Simulation summary

Compound & System & Theory & Remark & Co-adsorption energy of both molecules before reaction (negative if bound) [eV] & Reaction energy (from the separated reactants to the separated products) [eV] & Reaction energy (from the separated reactants to the separated products, at the best site found) [eV] & Reaction energy (from the separated reactants to the adsorbed products, before desorption) [eV] & Desorption energy of both gaseous products [eV] \\
\hline
α-cristobalite SiO2(101) with a single-silanol density of 4.9 nm⁻² & reaction O-H* + Si(OMe)4 + MeNH2 → O-Si(OMe)3* + MeOH + MeNH2 (first ligand exchange), 1.63 nm² supercell & RPBE//r2SCAN+rVV10 & not checked against measurements & -0.13 & -0.08 & -0.21 & -0.69 & 0.61 \\